Simulation summary

Rb2TeI2Br4 (space group I4/mmm) by r2SCAN+rVV10 → electron density of states mass 0.90 m_e, effective density of conduction states at 300 K 2.1e+19 per cm³, distance to the next conduction band 1.26 eV, hole mass 1.0 m_e, hole density of states mass 1.2 m_e, effective density of valence states at 300 K 3.2e+19 per cm³